crystal, symmetry, functional, result
WFePd6, P4/mmm, DFT-r2SCAN, plasma frequency 2.34 eV; rms Fermi velocity 2.50 ×10⁵ m/s; resistivity times mean free path 25.8 ×10⁻¹⁶ Ω m²; lowest plasma frequency 1.74 eV; highest plasma frequency 2.59 eV; resistivity times mean free path along best axis 21.2 ×10⁻¹⁶ Ω m²
CuPdSbS3, "P2_12_12_1, No. 19", DFT-r2SCAN, electron mass (along a) 0.77 m_e; electron mass (along c) 0.86 m_e; electron mass (along b) 0.89 m_e
Pd5Se8, "F-43m, No. 216", DFT-r2SCAN, wavelength (dip in reflectance) 520 nm; reflectance (dip in reflectance) 48 %
MnCr2TiSe6, R3, r²SCAN shifted to the HSE06 gap, refractive index at 589 nm (across c) 3.06; refractive index at 589 nm (along c) 2.81
Sc4PdGa12, "Im-3m, No. 229", DFT-r2SCAN, states at the Fermi level per eV per atom of its element (Sc 3d) 0.35; states at the Fermi level per eV per atom of its element (Pd 4d) 0.063; states at the Fermi level per eV per atom of its element (Ga 4s) 0.044; states at the Fermi level per eV per atom of its element (Ga 4p) 0.12
Na2Pd3Si, "R-3m, No. 166", DFT-r2SCAN, permittivity at 633 nm (ε1) 0.63; permittivity at 633 nm (ε2) 15
Na2AgOsCl8, "P2/m, No. 10", r²SCAN+rVV10, nearest neighbours (Os–Cl) 2.31 Å; nearest neighbours (Ag–Cl) 2.39 Å; nearest neighbours (Na–Cl) 2.64 Å
Ca2AlSi3, "Imm2, No. 44", DFT-r2SCAN, unscreened plasma energy of free electrons 4.13 eV; least unscreened plasma energy over polarisations 3.28 eV; lowest plasmon 14.47 eV; plasmonic quality −ε1/ε2 at 633 nm 0.02; sunlight absorbed by an opaque piece 48 %; daylight through a 10 nm film 41 %
MgPt9Sn2, P4/mmm, DFT-r2SCAN, mean Bader basin volume (Mg) 5.0 Å³; mean Bader basin volume (Pt) 17.7 Å³; mean Bader basin volume (Sn) 13.4 Å³
Ba3Co2Sn7, "Cmmm, No. 65", DFT-r2SCAN, mean Bader charge (Ba) 1.17 e; mean Bader charge (Co) -0.32 e; mean Bader charge (Sn) -0.41 e
Co3MnS4, "P-43m, No. 215", DFT-r2SCAN, other spins edge below the valence band top 0.25 eV; other spins edge above the conduction band bottom 1.78 eV
C10H7ClN2O2, "P2_1, No. 4", r²SCAN+rVV10 shifted to the HSE06 gap, refractive index at long wavelengths 1.97; electronic permittivity 3.87; refractive index at 589 nm 2.38; birefringence at long wavelengths 0.378; birefringence at 589 nm 0.705; onset of direct absorption at 1 per μm 2.22 eV